Calculated properties

compound, symmetry, case, functional, remark, result
4H-SiC, "P6₃mc, No. 186", "N-H pair (Nᵢ–Hᵢ), 4H polytype, charge +1, Cs symmetry, local vibrational mode: the highest of 5, mainly a stretch of C-H", RPBE at r2SCAN's lattice, -, harmonic wavenumber 2893 cm-1
"hydroxylated monoclinic HfO2(-111), with 2.3 terminal OH and 2.3 bridging OH per nm²", -, "band of the umbrella of CH3 bonded to O (3 modes per cell) at the reacting site after the step O-H* + Hf(OMe)4 → O-Hf(OMe)3* + MeOH, 1.3 nm² cell", r2SCAN+rVV10, such values missed their lab check in r2SCAN+rVV10; the product may have lower forms, harmonic wavenumber (intensity-weighted mean) 1458 cm-1; harmonic wavenumber with D in place of H 1099 cm-1